Calculated properties

MnAu2 (space group I4/mmm), +1.5% biaxial strain parallel to (001) by AM05 -> volume per atom 16 Å³ per atom